formula & space group & case & theory & result \\
\hline
ZnMg₃S₄ & Pmn2₁, No. 31 & Li_{Zn} defect & the study of a defect (r2SCAN, against HSE06's band edges, with one trapped carrier's self-interaction removed) & formation energy of the defect with the Fermi level at mid-gap, under growth conditions that favour it 0.05 eV \\
Ir₃Ru₃V & P6₃/m, No. 176 & - & r2SCAN & bulk modulus B0 343 GPa \\
Ac3Ta3N8 & P4/mbm & - & r2SCAN & crystal density 10.73 g/cc; cohesive energy of the solid 6.74 eV per atom; D(EF) 0.087 per eV per atom \\
Co₄Lu₅Ge₁₀ & P4/mbm, No. 127 & - & r2SCAN & cell volume per atom 17.0 Å3/atom \\
Al₂Ge₉ & Pmma, No. 51 & - & r2SCAN & D(EF) 0.157 per eV per atom \\
Pt₉Co₄Fe₂Sc & P4/mmm, No. 123 & (001)-oriented surface & r2SCAN & γ_surf 2.00 J/m2 \\
Ti₉Pt₂N₈ & R3̄m, No. 166 & - & r2SCAN & crystal density 7.78 g/cc; E_hull (compound itself excluded from the hull) 43 meV/atom; cohesive energy of the solid 6.58 eV per atom; D(EF) 0.50 per eV per atom \\
TiSi₇C₈ & F4̄3m, No. 216 & - & r2SCAN+rVV10 & ΔEf -0.25 eV per atom \\